{"formula": "otherwise chlorine-terminated Ge(001) 2x1 surface", "case": "reaction Si3H8(g) → Si2H5* + SiH3* (dissociative adsorption) at the two atoms of one dimer (bare Ge and bare Ge), 2.56 nm² surface cell", "xc": "RPBE//r2SCAN+rVV10", "remark": "r2SCAN+rVV10 missed its lab check on barriers; one fragment hasn't reached its own site; other bonds change too", "backward reaction barrier [eV]": 0.05}
{"formula": "otherwise H-terminated Si(001)-(2×1) with rebonded SB steps", "case": "reaction SiH2CH3* + H* → SiH2* + CH4(g) (elimination from an adsorbed fragment; the group's CH3 leaves with the other site's H) at two neighbouring rebonded atoms at a step's foot (Si-SiH2CH3 and Si-H), 4.73 nm² surface cell", "xc": "rev-vdW-DF2//r2SCAN+rVV10", "remark": "not checked against measurements; other bonds change too; the path's product lies well above the lowest", "activation energy of the reverse reaction starting from the adsorbed products [eV]": 1.57}
{"formula": "amorphous Si3N4 with 4.3 NH2 and 4.3 NH per nm²", "case": "etch step (*N)2(*NH)SiF + HF(g) + NH3(g) → (*N)2SiF2 + *NH2 + NH3(g) (HF breaking the Si-N back bond (to *NH), with NH3 as the proton's relay), at the Si that starts bonded to F at 1.61, N at 1.70, N at 1.78 and N at 1.82 Å, whose 1.70 Å bond breaks, 1.16 nm² cell", "xc": "RPBE//r2SCAN+rVV10", "remark": "r2SCAN+rVV10 missed its lab check on barriers; a barrierless path may exist; a higher saddle may lie on the way; its edge-sharing tetrahedra may be unusually reactive; one patch of a glass that a learned potential made; one site of one small amorphous model; other bonds change too; the saddle covers only a later part of the step; the saddle covers only part of the step; the saddle may be that of another motion; the surface is metastable, as it has a lower form", "reverse barrier height measured from the adsorbed product state [eV]": 0.00}
{"formula": "(10-10) α-quartz SiO2 bearing 7.6 vicinal OH groups per nm²", "case": "etch step (*O)3Si(OH) + HF(g) + NH3(g) → (*O)3SiF + H2O(g) + NH3(g) (HF replacing OH, with NH3 as the proton's relay), 1.31 nm² surface cell", "xc": "HSE06-D3(BJ)//r2SCAN+rVV10 with a ωB97M-V cluster correction", "remark": "r2SCAN+rVV10 missed its lab check on barriers; a higher saddle may lie on the way; the saddle covers only a later part of the step; the saddle covers only part of the step", "reverse barrier height measured from the adsorbed product state [eV]": 0.72}